BaAu2VSe4 [I222, No. 23] | HSE06 | computed minimum direct band gap: 0.47 eV